First-principles data

Co3PtSi4 (R3, No. 146), [11-20], [0001] shear strain component = +3.38%; PET-OMat-S (machine-learned potential); strain energy Es 2.956 meV per atom; shearing stress (τ) 2.379 GPa